First-principles data

WNiCoCu in F-43m by LDA (remark: doubtful) => density of states within about 0.2 eV of the Fermi level 1.210 states/eV per atom, largest spin moment on one atom 0.000 μB
orthorhombic Co$_3$Pt$_2$PdNi$_2$ in Pmmm, under uniaxial strain of +1.2% in the [001] direction by rSCAN => density of states within about 0.2 eV of the Fermi level 0.816 states/eV per atom, spin polarisation near the Fermi level -63.64 %, largest spin moment on one atom 2.134 μB
orthorhombic Ba$_2$AlP$_2$ in Cmc2$_1$ by optB88-vdW (remark: doubtful) => density of states within about 0.2 eV of the Fermi level 0.339 states/eV per atom
cubic Ni$_2$SiGe in Fm-3m, pressurized to 12 GPa by optB88-vdW => density of states within about 0.2 eV of the Fermi level 0.387 states/eV per atom, mean Fermi velocity 6.551 10⁵ m/s